formula  case  theory  remark  log10 of the net rate per site in s⁻¹ at 150 °C, for this reaction in the absence of competing ones  log10 of the net rate per site in s⁻¹ at 250 °C, for this reaction in the absence of competing ones  log10 of the net rate per site in s⁻¹ at 350 °C, for this reaction in the absence of competing ones
W (110), bare  reaction HfCl4 → HfCl3* + Cl* at a full inhibitor layer of 1,3-diisopropylimidazol-2-ylidene (bound by IiPr → C9H15N2* + ½ H2; 1.3 per nm²), less one molecule per cell,, 1.48 nm² supercell, gas pressure 10 Pa  transition-state theory on rev-vdW-DF2//r2SCAN+rVV10  not checked against measurements; from a constrained structure, not a true saddle; the product can fall back, so it assumes a further step that takes 1 s; with estimated vibrations  -4.7  -3.7  -3.1
amorphous SiO$_2$ surface bearing 4.1 OH groups per nm²  reaction O-[C4H12NSi]* + Hf(OtBu)4 → O-Hf(OtBu)3* + [C4H12NSi]OtBu (Hf(OtBu)4 = tetrakis(tert-butoxo)hafnium) at a full inhibitor layer of bis(dimethylamino)dimethylsilane (bound by SiMe2(NMe2)2 + H* → SiC4H12N* + C2H7N; 2.1 per nm²), less one molecule per cell,, 1.45 nm² supercell, gas pressure 10 Pa  transition-state theory on ωB97M-V//r2SCAN+rVV10  not checked against measurements; crowded by its periodic images; from a constrained structure, not a true saddle; one patch of a glass that a learned potential made; the reference layer relaxed to a lower form; the slab has a lower form; with estimated vibrations  -12.6  -11.2  -10.3
a-Si$_3$N$_4$ with 4.3 NH$_2$/nm² and 4.3 NH/nm²  reaction [C5H7O2]* + Ru(chd)(CO)3 → [C5H7O2]Ru(chd)(CO)2* + CO (Ru(chd)(CO)3 = tricarbonyl(1,3-cyclohexadiene)ruthenium) at a full inhibitor layer of acetylacetone (enol) (bound by Hacac + NH2* → C5H7O2* + NH3; 3.4 per nm²), 1.16 nm² supercell, gas pressure 10 Pa  transition-state theory on r2SCAN+rVV10  not checked against measurements; its edge-sharing tetrahedra may be unusually reactive; no saddle was found; one patch of a glass that a learned potential made; the products lie above the transition state; the slab has a lower form; with estimated vibrations  -9.1  -7.4  -6.2